DFT results

- NbZr$_{2}$C$_{3}$ (P6$_{3}$/mmc): DFT-r2SCAN bulk modulus B 255 GPa
- V$_{2}$NiSe$_{6}$ (C2/m): DFT-r2SCAN bulk modulus B 30 GPa
- IrVGe (F-43m): DFT-r2SCAN volume 16.2 Å3/atom
- (10-12) Hf$_{4}$GeN$_{3}$ surface (P6$_{3}$/mmc): r²SCAN+rVV10 vacuum work function 3.42 eV
- InGaTe2 (R3m), temperature: 600, bands: hse06, carriers: electrons, doping: 19: AMSET without the carriers' screening of phonons (r²SCAN's bands fitted to HSE06's, with spin-orbit coupling) n-type Seebeck coefficient S (10¹⁹ cm⁻³, 600 K, AMSET) -309 uV/K, (S²σ)_max (n-type, T = 600 K, AMSET) 23.9 μW/(cm K²), AMSET power factor at 600 K and optimal electron doping along the most favourable axis 25.0 μW/(cm K²), n-type power factor anisotropy at 600 K (AMSET, best-axis peak over worst-axis value at the same doping) 1.1, ZT at optimal n-type doping (T = 600 K, assumed κ$_{L}$) 0.88
- TaHfLaCa$_{3}$O$_{9}$ (P2$_{1}$/c): DFT-r2SCAN net magnetization 0.00 μ_B/atom
- Cs2Cd3Te4 (Ibam): r²SCAN+rVV10, without spin-orbit coupling, averaged at 300 K direction-averaged hole mass 0.78 m0
- CdCsIBr$_{2}$ (P4/mmm): DFT-r2SCAN formation energy -1.35 eV atom⁻¹
- rhombohedral iron(III) fluoride (R-3c), wavelength: 193: HSE06 with independent particles independent-particle optical dielectric constant from the HSE06 band structure 2.40, Abbe number from the HSE06 band structure 35.2
- Al$_{6}$Ba$_{3}$Si$_{2}$O$_{16}$ (P1): DFT-r2SCAN crystal density 3.64 g/cc, formation energy with respect to competing phases 37 meV atom⁻¹, energy of cohesion 6.31 eV atom⁻¹
- ordered In$_{0.5}$Ga$_{0.5}$S (Pnma): r²SCAN+rVV10 net magnetization 0.00 μ_B/atom
- Li4Mg2GaAl (P-4m2): DFT-r2SCAN crystal density 2.04 g/cc, formation energy with respect to competing phases 18 meV atom⁻¹, energy of cohesion 2.21 eV atom⁻¹, Fermi-level density of states 0.29 per eV per atom
- cubic Cs6ZnTl6Ge6 (cesium zinc thallium germanide) (#205), (110) facet: DFT-r2SCAN surface energy per unit area 0.20 J/m2
- (111) Cu$_{4}$MgLi$_{7}$Ge$_{4}$ surface (P-43m): r²SCAN+rVV10 surface energy per unit area 0.97 J/m2
- B-vanadium pentoxide (C2/c), temperature: 900, bands: hse06, carriers: electrons, doping: 19: perturbation theory (r²SCAN) ε$_{∞}$ (AMSET input) 8.1
- RaAu (Pnma): DFT-r2SCAN bulk modulus B 31 GPa
- HfNb2C2 (Immm): DFT-r2SCAN G-modulus 138 GPa, Young's modulus E 341 GPa
- MgZr3N4 (I4/mmm): DFT-r2SCAN crystal density 6.30 g/cc, formation energy with respect to competing phases 14 meV atom⁻¹, energy of cohesion 6.54 eV atom⁻¹, Fermi-level density of states 0.22 per eV per atom
- Ga$_{4}$MnZnS$_{8}$ (P-4): Boltzmann equation in the hybrid HSE06 (remark: without scattering by spins) anisotropy factor κ$_{lat}$(max)/κ$_{lat}$(min) at T = 300 K from the BTE with the HSE06 hybrid functional 1.41, lattice thermal conductivity along the least conductive direction at 300 K (BTE, HSE06) 10.49 W/(m K), directionally averaged HSE06 κ$_{L}$ at 300 K 11.9 W/(m K)
- GaSc$_{3}$O (Pm-3m), spin-orbit: if heavy: DFT-r2SCAN logarithmic average phonon frequency ω$_{log}$ in r2SCAN, including any spin-orbit correction 24.1 meV, London magnetic penetration depth of the defect-free crystal (r2SCAN plus any SOC correction) 64 nm, coherence length ξ of the defect-free superconductor from r2SCAN, with any correction for spin-orbit interaction 1426 nm, r2SCAN λ⟨ω²⟩ with spin-orbit correction where applied 319 meV²
- (110) InBP$_{2}$ surface (I-42d): r²SCAN+rVV10 surface energy per unit area 1.06 J/m2
- ScBiSe$_{3}$ (R3m), temperature: 300: r²SCAN+rVV10 c-axis κ$_{lat}$ at 300 K from first-principles Boltzmann transport (r²SCAN) 1.23 W/(m K)
- In4Sn3 (R-3m): DFT-r2SCAN formation energy 0.06 eV atom⁻¹
- Hf$_{3}$C$_{2}$O (P-3m1), spin-orbit: if heavy: the Boltzmann equation for a metal (on r²SCAN's electron-phonon coupling, with PBEsol's spin-orbit correction) phonon-limited electrical resistivity at 300 K 21.44 uOhm cm, lowest principal value of ρ$_{e}$-ph at 300 K from r2SCAN with any correction for spin-orbit interaction 15.60 uOhm cm, maximum-to-minimum directional resistivity ratio from r2SCAN with any spin-orbit coupling correction 5.46, electron λ$_{mfp}$ (300 K, r2SCAN, any SOC correction applied) 8.8 nm, τ$_{Drude}$ (300 K, r2SCAN, SOC-corrected where applicable) 9.5 fs, r2SCAN resistivity of a square wire of width 8 nm at 300 K, including any spin-orbit correction 28.3 uOhm cm
- (104) Au$_{3}$Cu$_{2}$Fe$_{3}$ surface (P4/mmm): DFT-r2SCAN surface energy per unit area 1.48 J/m2
- Ag2Mo3O9 (P-3m1): DFT-r2SCAN formation energy -1.68 eV atom⁻¹
- In3AsTe3 (Cm), (511) surface: r²SCAN+rVV10 surface energy per unit area 0.51 J/m2
- Te$_{2}$Se (C2), temperature: 900, bands: hse06, carriers: electrons, doping: 19: phonons at Γ and the response to a field (r²SCAN+rVV10) AMSET input static dielectric constant ε$_{0}$ 31.1, effective PO phonon energy ħω_PO 15 meV
- ZnGa5O8 (F-43m): G₀W₀@r²SCAN band narrowing at E$_{F}$ from r2SCAN to G0W0 -7 %, occupied bandwidth from G₀W₀ on top of r²SCAN 2.79 eV, G_0W_0(r²SCAN) QP spectral weight Z at the Fermi energy 0.64
- paraelectric lithium tantalate: r²SCAN+rVV10 G-modulus 112 GPa, Young's modulus E 275 GPa [experimental value: LiTaO3 (R3c): Young's modulus 200 GPa (approximate value); LiTaO3 (trigonal, R3c): shear modulus 92.02 GPa (298 K, Hill average of single-crystal elastic constants)]
- Sn$_{2}$TeI$_{2}$ (R-3m): DFT-HSE06 calculated minimum direct band gap 1.24 eV
- SnSc$_{2}$N (P6$_{3}$/mmc): DFT-r2SCAN intrinsic resistivity at 300 K 17.3 uOhm cm